{"formula": "gas-phase ion-pair formation e⁻ + AlBr3·C5H5N → AlBr3⁻ + C5H5N⁺ + e⁻", "case": "py: pyridine", "xc": "CCSD(T)//ωB97X-D3(BJ)", "remark": "not checked against measurements", "thermochemical threshold at 0 K [eV]": 9.41}
{"formula": "reaction Co(acac)2* → Co(CH3C(O)CHC(CH2)O)(acac)* + H* on Co/Si-terminated CoSi(100) precovered with 3.8 I per nm²", "case": "1.56 nm² cell, acac: acetylacetonate", "xc": "harmonic transition-state theory on optB88-vdW//rev-vdW-DF2", "remark": "the same calculation in rev-vdW-DF2 missed its lab check on clean surfaces' barriers; the barrier may be too high, as the path starts above the reactants' lowest state; the search may have missed a lower arrangement of the layer; may be too fast, as any rise to the separated fragments isn't counted", "log₁₀ of the reaction probability per gas-surface collision at 300 °C, without blocking by the layer": -0.1}
{"formula": "wurtzite zinc(II) oxide", "sg": "#186", "case": "arsenic dopant on an oxygen site (AsO), total spin moment of 0 μB in the +5 charge state and 1 μB in the +4 charge state, with a metastable structure in the +5 charge state", "xc": "HISS", "remark": "it has rearranged away from the named sites; one charge is never the lowest (negative U); the same atoms are lower as another defect; an unsure charge correction; this method missed its lab check", "transition level (+5/+4) above E_v [eV]": 1.62, "transition level (+5/+4) below E_c [eV]": 1.84}
{"formula": "amorphous In-Zn oxide (In:Zn = 5:1)", "case": "O atom (bonded to 3 In and 1 Zn; 2.74 Å from the defect) at interstitial H (charge -1; as a hydroxyl; nearest metals Zn at 2.6 Å, In at 2.6 Å, In at 2.7 Å, In at 2.8 Å and In at 2.8 Å)", "xc": "DFT (r2SCAN)", "remark": "such values missed their lab check; a learned potential made the glass; it may ionize in a larger cell; metals trap two of the electrons, and in HSE06 such forms are almost never as stable as charge +1; includes a lasting rearrangement of the glass", "C_Q(¹⁷O) [MHz]": 2.57, "electric field gradient asymmetry parameter": 0.73}
{"formula": "BaTiO3 (perovskite, 8 f.u.) with 1 Al-for-Ti and 1 Nb-for-Ti substitutions", "case": "lowest-energy config. found, stress = 0, SG Cm, pseudocubic a ≤ b ≤ c", "xc": "DFT-LDA", "remark": "the same calculation in r2SCAN+rVV10 missed its lab check; the cell is polar, so this may be a frozen ferroelectric's response", "a-axis soft-mode frequency [1/cm]": 124, "b-axis soft-mode frequency [1/cm]": 122, "c-axis soft-mode frequency [1/cm]": 122, "a-axis soft-mode contribution normalized to the a-axis ionic dielectric constant": 0.15, "proportion of the ionic dielectric response along b arising from the soft phonon": 0.26, "Δε_soft/ε_ion along c": 0.26}
{"formula": "orthorhombic molybdenum mononitride (MoN)", "sg": "#62", "case": "S at a vacancy trap on the N sublattice, S coordinated by 6 Mo and 6 N", "xc": "DFT (r2SCAN)", "net Bader charge of sulfur [e]": -1.06, "Bader atomic volume of sulfur [Å^3]": 13.5}
{"formula": "tetragonal ordered AlSb0.5As0.5", "sg": "#115", "case": "hydrogen at an interstitial site (H(i)), ordered phase of the alloy", "xc": "DD-RSH-CAM", "remark": "a lower state may be missing; this method missed its lab check", "most positive thermodynamically stable charge state [e]": 1, "lowest charge state that is stable [e]": -1}
{"formula": "Mn on an Al site at the Σ7 (321)[-111] symmetric tilt grain boundary of CsCl-structured NiAl", "case": "solute on the roomiest Al site, 0.92 nm² of boundary per solute atom", "xc": "DFT (r2SCAN)", "remark": "not checked against measurements", "ΔE_seg from a substitutional site in bulk NiAl (negative = attractive) [eV]": -0.22}
{"formula": "otherwise H-terminated Si(111)", "case": "band of the Si-H stretch of SiH bonded to three Si (one mode per cell) at the reacting site after the step Si2H6(g) → Si2H5* + H* (at two neighbouring top atoms (bare Si and bare Si)), A_cell = 1.2 nm²", "xc": "rev-vdW-DF2", "remark": "not checked against measurements; the product may have lower forms", "infrared intensity per cell for polarization perpendicular to the surface [km/mol]": 9.3}
{"formula": "tetragonal (P42/nmc) Hf0.5Zr0.5O2 with Ti on 12.5% of the cation sites", "case": "clamped to the polar phase's (111) plane at -2% biaxial strain, in its own lowest orientation, one quasi-random Hf14Zr14Ti4O64 cell", "xc": "DFT (PBEsol)", "remark": "not checked against measurements; the tetragonal cell is distorted, and is tetragonal only on average", "smallest of the three pseudocubic lattice parameters [angstrom]": 5.027, "intermediate axis length of the pseudocubic unit cell [angstrom]": 5.030, "largest pseudocubic lattice parameter [angstrom]": 5.219}
{"formula": "hexagonal carborundum (SiC)", "sg": "#186", "case": "P_C at a 30° C-core Shockley partial on the (0001) basal plane, 4H polytype, Burgers vector 1/3⟨1-100⟩, line along ⟨11-20⟩, glide plane (0001), core structure: glide set, with its core atoms paired along the line, one defect per 12.3 Å of line", "xc": "HSE06 on r2SCAN geometries", "remark": "the same calculation in r2SCAN missed its lab check in Si", "dislocation binding energy for a Fermi level 0.46 eV above the valence band maximum, positive if attractive [eV]": 1.29, "dislocation binding energy for a Fermi level 2.39 eV above the valence band maximum, positive if attractive [eV]": 1.77}
{"formula": "amorphous-phase La2O3", "case": "reaction La-O + H2 → La-H + H-O of one molecule with one La-O bond, bond with the minimum transition-state energy among those sampled", "xc": "PBE0-D3(BJ) on r2SCAN+rVV10 geometries", "remark": "barely checked against measurements; a learned potential made the glass; probably about 0.2 eV too low, to judge by coupled cluster on molecules; the search is unsure in glasses with a metal; not counting bonds whose product is barely a minimum; the attacked bond doesn't fully break", "barrier height from the molecule's lowest-energy configuration adjacent to the bond [eV]": 0.11}
{"formula": "wurtzite gallium(III) nitride", "case": "manganese–fluorine defect pair (Mn(Ga)–F(i)), charge 0, spin 3/2, about Cs symmetry, nucleus: F with 1 Mn at 1.82 Å and 2 Ga at 2.04 Å, part of the defect, 1.82 Å from the atom with the most spin", "xc": "hybrid DFT (HSE06)", "remark": "in a test radical the isotropic part was over 25% off the all-electron value", "isotropic part of the fluorine-19 hyperfine coupling [MHz]": 14.4, "anisotropic ¹⁹F hyperfine constant b (A∥ = a + 2b) [MHz]": -10.7}
{"formula": "amorphous In-Zn oxide (In:Zn = 2:1)", "case": "Zn atom (bonded to 4 O; 3.52 Å from the defect) at an O vacancy holding two H (charge +2; as one H on metal and a hydroxyl; the missing O was bonded to 4 In; nearest metals In at 1.9 Å, In at 2.4 Å, In at 2.5 Å, In at 2.9 Å and Zn at 3.5 Å)", "xc": "DFT (r2SCAN)", "remark": "not checked against measurements; a learned potential made the glass; without the cell's charged background, about 0.2 eV higher per unit of positive charge; with the core hole its sign may differ", "initial-state Zn 1s core-level shift (CLS) from the mean Zn binding energy in the defect-free film [eV]": -0.07, "initial-state Zn 1s core-level binding energy shift relative to the same atom in the defect-free structure [eV]": 0.03}
{"formula": "corundum (aluminium oxide)", "case": "carbon–yttrium defect pair (CAl–YAl), charge 0, spin 1/2, about C1 symmetry, nucleus: Al with 6 O at 1.78 to 2.18 Å, 3.16 Å from the atom with the most spin, mean of 2 alike", "xc": "r2SCAN on HSE06 geometries", "remark": "the isotropic part lacks core polarization", "²⁷Al isotropic hyperfine coupling constant [MHz]": 16.0, "b(²⁷Al) = (A_∥ − A_iso)/2 [MHz]": 1.40}
{"formula": "monoclinic indium gallium zinc oxide (InGaZnO4)", "sg": "#10", "case": "lithium–magnesium defect pair (LiZn–MgZn), Ga and Zn ordered in rows, charge +1, spin 1, about Cs symmetry, nucleus: Mg with 5 O at 1.97 to 2.17 Å, part of the defect, 4.11 Å from the atom with the most spin", "xc": "PBEsol on HSE06 geometries", "remark": "the isotropic part lacks core polarization", "²⁵Mg Fermi contact term a_iso [MHz]": 0.12, "anisotropic ²⁵Mg hyperfine coupling constant b (A∥ = a + 2b) [MHz]": -0.05}
{"formula": "H2O2-induced oxidation in water of the Zn–Te linkage in a Zn(OH)(H2O)2–TeH cluster representing ZnTe", "case": "1 M etchant, +3 explicit H2O, multi-step oxidation", "xc": "ωB97M-V/SMD//B3LYP-D4", "remark": "this method missed its lab check; probably too high, as this functional overestimates saddles with a long O-O bond; the metal has fewer neighbors than in many solids, so may react far more easily than its film; the metal may hold too few waters; ωB97M-V's barriers on metals are below measured ones", "Gibbs free energy barrier at 25 °C (largest rise from the reactants or any preceding minimum) [kJ mol⁻¹]": 97.3, "log10(k_Eyring/s⁻¹) per bond at 25 °C with 1 mol/L etchant": -4.3}
{"formula": "cubic magnesia (MgO)", "sg": "#225", "case": "rhodium dopant on a magnesium site (RhMg), spin-polarized, total moment 1 μB at charge state +2 and 0 μB at charge state +1", "xc": "DFT (r2SCAN)", "remark": "this method missed its lab check", "double donor level (+2/+1) above E_v [eV]": 0.16, "double donor level (+2/+1) below E_c [eV]": 5.54}
{"formula": "aqueous-phase hydrolysis of the Si-O linkage by water in the Si(OH)2F-OSi(OH)3 cluster representing SiO2", "case": "no additional explicit H2O molecules, 1 mol/L etchant, associative route", "xc": "ωB97M-V/C-PCM//B3LYP-D4", "remark": "this method missed its lab check; the change with temperature is unreliable", "common logarithm of the transition-state theory (TST) rate per bond per second in pure water at 80 °C": -7.5, "common logarithm of the transition-state theory (TST) rate per bond per second in pure water at 160 °C": -4.7}
{"formula": "gas-phase ligand exchange between GeH2Cl2 and AlH3 to form GeH3Cl and AlH2Cl", "xc": "ωB97X-D3(BJ)", "entropy change of the reaction at 298 K and 1 bar [J/(mol K)]": 9.2, "reaction zero-point energy change ΔE_ZPE [kJ mol⁻¹]": 5.0}
{"formula": "CH3OH(a) → CH2OH(a) + H(a) on HfN(100)-Hf/N", "xc": "harmonic transition-state theory on rev-vdW-DF2", "remark": "this method missed its lab check on barriers", "log₁₀ of the forward rate constant k_f (s⁻¹) at 200 °C": -1.9, "log₁₀ of the forward rate constant k_f (s⁻¹) at 300 °C": 0.5, "log₁₀ of the forward rate constant k_f (s⁻¹) at 400 °C": 2.2, "base-10 logarithm of the per-site reverse rate constant in s⁻¹ at 300 °C and unit coverages": -2.2, "log10 of the reaction probability per gas-surface collision at 300 °C": -8.2}
{"formula": "reaction Ir(EtCp)(cod)* → Ir(EtCp)* + cod* on Ir(211) precovered with 7.7 NH per nm²", "case": "1.82 nm² cell, cod: 1,5-cyclooctadiene", "xc": "harmonic transition-state theory on r2SCAN+rVV10//rev-vdW-DF2", "remark": "the same calculation in rev-vdW-DF2 missed its lab check on clean surfaces' barriers; the path may rise further; only an estimate, as no saddle converged; may be too fast, as any rise to the separated fragments isn't counted", "log₁₀ of the reaction probability per gas-surface collision at 300 °C, without blocking by the layer": -15.1}
{"formula": "CH3CH(CH3)CH3 adsorbate on Al/Cu-terminated θ-phase CuAl2(101)", "xc": "r2SCAN+rVV10//rev-vdW-DF2", "remark": "the same calculation in rev-vdW-DF2 missed its lab check", "adsorbate binding energy (negative = attractive) [eV]": -0.34, "formation energy referenced to gas-phase CH4 and H2 [eV]": 1.81}
{"formula": "amorphous Ga-Zn-O with Ga:Zn = 5:1", "case": "O atom (bonded to 3 Ga; 3.51 Å from the defect) at interstitial H (charge -1; as H on metal; nearest metals Zn at 1.6 Å, Ga at 1.7 Å, Ga at 3.0 Å, Ga at 3.1 Å and Ga at 3.6 Å)", "xc": "DFT (r2SCAN)", "remark": "not checked against measurements; a learned potential made the glass; usually not the lowest form at this charge; without the cell's charged background, about 0.2 eV higher per unit of positive charge; with the core hole its sign may differ", "initial-state O 1s core-level shift (CLS) from the mean O binding energy in the defect-free film [eV]": 0.58, "initial-state O 1s core-level binding energy shift relative to the same atom in the defect-free structure [eV]": -0.65}
{"formula": "amorphous solid Ru65Nb35", "case": "simulated melt quench, clamped nuclei", "xc": "r2SCAN + Kubo-Greenwood on PBEsol geometries", "remark": "this method missed its lab check on glasses; a learned potential made the glass", "electrical resistivity in the T → 0 limit [μΩ-cm]": 121}
{"formula": "amorphous In-Ga-Zn-O (In:Ga:Zn = 1:4:1)", "case": "O atom (of a hydroxyl; neighbours Ga at 1.89 Å (which has 4 O), In at 2.35 Å (6 O), Zn at 2.38 Å (5 O); H at 0.970 Å; 0.97 Å from the defect) at interstitial H (charge +1; as a hydroxyl; nearest metals Ga at 2.4 Å, In at 2.7 Å, Ga at 3.0 Å, Zn at 3.1 Å and Ga at 3.4 Å)", "xc": "LAK on r2SCAN geometries", "remark": "such values missed their lab check; a learned potential made the glass; the sign means little, as η is near 1", "C_Q(¹⁷O) [MHz]": -6.54, "electric field gradient asymmetry parameter": 0.87}
{"formula": "free-standing 2H-MoTe2 monolayer with W at the Te site", "xc": "hybrid DFT (HSE06)", "favored charge state with the Fermi energy at the gap centre [e]": 0.00, "maximum stable defect charge q_max [e]": 1, "stable charge state, min. [e]": -1}
{"formula": "cubic SrTiO3 (Pm-3m) with Sn on 12.5% of the Ti sites (2.1×10²¹ cm⁻³)", "case": "periodic array of neutral dopants, at the undoped r2SCAN lattice, no spin-orbit coupling", "xc": "TASK on r2SCAN geometries", "remark": "not checked against measurements; forms that distort the whole host were lower", "shift of the lowest split CBM level upon doping [eV]": -23.523, "unfolding weight of the lowest-energy CBM sublevel [%]": 10, "dopant-induced shift of the second-lowest CBM sublevel [eV]": 0.063, "spectral weight of the second-lowest level of the split conduction band edge [%]": 59, "dopant-induced energy shift of the third-lowest level arising from conduction-band-edge splitting [eV]": 0.688, "spectral weight of the third-lowest split conduction-band-edge level [%]": 27}
{"formula": "clean (110) surface of GaP", "case": "etch step HBr(g) → Br (on 1 Ga) + H (on 1 P) (HBr splitting its H-Br bond, starting over Ga and P), A = 1.25 nm² per surface cell", "xc": "HSE06-D3(BJ)//r2SCAN+rVV10", "remark": "not checked against measurements", "adsorption energy of the unreacted molecule (negative = exothermic) [eV]": -0.50, "product energy with respect to the separated reactants [eV]": -1.62, "overall reaction energy of the same dissociative step from non-interacting reactants to the most stable final state found (which may not be bonded as written) [eV]": -1.83}
{"formula": "the third transition state in the aqueous cleavage of the Ti-O bond of Ti(OH)3-OTi(OH)3 (a cluster model of TiO2) by HF2⁻", "case": "2 further explicit waters, etchant at 1 mol/L, a path on which the metal first binds the new group; at this point: Ti-O breaks", "xc": "B3LYP-D4/C-PCM", "length of the Ti–O bond to the leaving group [angstrom]": 2.832, "imaginary frequency (absolute value) [1/cm]": 88}
{"formula": "interstitial H near the interface of HfO2 on Ge(001)", "case": "0.2 Å into the Ge from interface 1, the upper (001) face of Ge against HfO2, bonded to 1 O at charge +1, bonded to 1 O at charge -1", "xc": "TASK", "remark": "one site in one model; includes a wider rearrangement of the stack; its rebonding leaves an atom further out short of a bond; the H stays a proton, with its electrons on the stack's own atoms; the same calculation in HSE06 missed its lab check", "Hubbard U of the defect level, U_eff, with q = 0 as the middle charge state [eV]": -3.32}
{"formula": "gas-phase ligand exchange between Co(CH2CHCH2)(CO)3 and AlH(CH3)2 to form CoH(CO)3 and Al(CH2CHCH2)(CH3)2", "xc": "ωB97X-D3(BJ)", "r(Co–C) of the reacting bond in the first reactant [angstrom]": 1.99, "MBO(Co–C) for the reacting bond in the first reactant": 1.93, "Co Hirshfeld charge (first reactant) [e]": -0.02, "length of the reacting Al–H bond in the second reactant [angstrom]": 1.59, "Mayer bond order of the second reactant's reacting aluminum–hydrogen bond": 0.94, "Hirshfeld atomic charge q(Al) in the second reactant [e]": 0.55}